Task: estimate the r2SCAN meta-GGA result for Ti3NbC4 (titanium niobium carbide) in Cmmm.
Answer: density 5.65 g/cm³, energy above competing phases 1 meV/atom and states at Fermi level 0.23 per eV per atom

Task: estimate the DFT (PBEsol) result for CaCdO14Ta3Tl3 in C2/c.
Answer: density 8.80 g/cm³ and energy above competing phases 28 meV/atom